CsGdMo2O8 (space group Pccm) by r²SCAN+U → density 5.13 g/cm³, energy above competing phases -41 meV/atom
Zr4Ta2C5 (space group C2/m) by r2SCAN → mean ε2 of the transitions between bands from 800 to 2500 nm 25.3, mean absorption of a small sphere in water from 700 to 1350 nm 6.2 μm² per μm³, mean absorption of a small sphere in water from 400 to 700 nm 15.8 μm² per μm³